Calculated properties

Ag2RuCO2F6 in P-1
functional: HSEsol
E$_{f}$: -1.50 eV/atom

VAg$_{2}$As$_{2}$ in C2/m
functional: r²SCAN+rVV10
E$_{f}$: -0.22 eV/atom

Ag$_{7}$Mg$_{7}$Fe$_{3}$AlO$_{3}$F$_{27}$ in P3
functional: DFT (r2SCAN)
E$_{f}$: -2.71 eV/atom

CuSe$_{4}$S$_{2}$Br$_{2}$ in P$\bar{1}$
functional: r²SCAN+rVV10
E$_{f}$: -0.11 eV/atom

Ru$_{3}$Au$_{5}$ in Pmmn
functional: DFT (r2SCAN)
E$_{f}$: 0.05 eV/atom

La2RuZn4 in P4/nmm
functional: DFT (r2SCAN)
E$_{f}$: -0.39 eV/atom

MgNi$_{3}$C in Pm$\bar{3}$m
functional: DFT (PBEsol)
E$_{f}$: -0.17 eV/atom

Au$_{2}$GaSi$_{2}$ in P$\bar{3}$m1
functional: DFT (r2SCAN)
E$_{f}$: -0.06 eV/atom

HoMn2FeB2 in P6/mmm
functional: DFT (r2SCAN)
E$_{f}$: -0.31 eV/atom

CrVSiO$_{5}$ in C2/c
functional: hybrid DFT (HSE06)
E$_{f}$: -2.71 eV/atom

Zr$_{3}$O$_{5}$(O$_{2}$) in P2$_{1}$/c
functional: r²SCAN+rVV10
E$_{f}$: -3.31 eV/atom

La$_{2}$MnCd$_{2}$P$_{4}$ in P2$_{1}$/m
functional: DFT (r2SCAN)
E$_{f}$: -0.98 eV/atom

ThMn$_{4}$C$_{4}$ in I4/m
functional: DFT (r2SCAN)
E$_{f}$: -0.08 eV/atom

Y15Fe4ScTa4O40 in Pm
functional: r²SCAN+U
E$_{f}$: -3.47 eV/atom

Bi$_{2}$PdHfSe$_{6}$ in P3
functional: r²SCAN+rVV10
E$_{f}$: -0.70 eV/atom

ZnTa2O5 in I41/amd
functional: DFT (r2SCAN)
E$_{f}$: -2.37 eV/atom

Bi$_{2}$SiS$_{5}$ in Pna2$_{1}$
functional: r²SCAN+rVV10
E$_{f}$: -0.54 eV/atom

SrNiC in Cmce
functional: DFT (r2SCAN)
E$_{f}$: -0.10 eV/atom

Co2Zr2TaN5 in Cm
functional: r²SCAN+rVV10
E$_{f}$: -1.16 eV/atom

Ti$_{4}$Ta$_{7}$Mn in P4/mmm
functional: DFT (r2SCAN)
E$_{f}$: 0.06 eV/atom

MnCu$_{2}$ in P4/nmm
functional: DFT (r2SCAN)
E$_{f}$: -0.01 eV/atom

Cs$_{2}$Pb$_{5}$B$_{4}$Se$_{12}$ in P1
functional: r²SCAN+rVV10
E$_{f}$: -0.53 eV/atom

TiRuO$_{4}$ in P$\bar{4}$2$_{1}$m
functional: r²SCAN+U
E$_{f}$: -2.26 eV/atom

FeCoB in P4/mbm
functional: DFT (r2SCAN)
E$_{f}$: -0.21 eV/atom

VSe$_{2}$ in Pa$\bar{3}$
functional: HSE06+D3
E$_{f}$: -1.02 eV/atom

Ti$_{2}$Mn$_{3}$CoGa$_{2}$ in Pn$\bar{3}$m
functional: DFT (r2SCAN)
E$_{f}$: -0.29 eV/atom

HfFe4Al8 in I4/mmm
functional: DFT (r2SCAN)
E$_{f}$: -0.35 eV/atom

W$_{3}$S$_{7}$ in Pmmn
functional: r²SCAN+rVV10
E$_{f}$: -0.61 eV/atom

Cr2InC in P63/mmc
functional: DFT (r2SCAN)
E$_{f}$: -0.01 eV/atom

Cu$_{5}$GaO$_{3}$S in P2$_{1}$/c
functional: r²SCAN+rVV10
E$_{f}$: -0.78 eV/atom

TaMoO in P21/c
functional: DFT (r2SCAN)
E$_{f}$: -1.42 eV/atom

ScWAs$_{3}$ in C2/m
functional: r²SCAN+rVV10
E$_{f}$: -0.48 eV/atom